Simulation summary

Task: estimate the DFT (r2SCAN) result for FeCoNi₂ (P4/mmm, tetragonal).
Answer: bulk modulus K 210 GPa

Task: estimate the r2SCAN+rVV10 result for a neutral O vacancy defect in SrBe₄SnO₇ (P6₃mc, hexagonal).
Answer: change in total cell magnetization due to one vacancy 0.00 μ_B

Task: estimate the DFT (PBEsol) result for the (112) surface of Ir4BeB2P (I4/mcm).
Answer: surface formation energy 1.21 J/m^2

Q: What does derived from a search for surface states (r2SCAN) give for Mg₇Zn₃O₁₀ (Pmmm, orthorhombic) (remark: may differ on a face or cut of like energy)?
A: The surface band gap as a percentage of the bulk gap at the semi-local level is 88 %.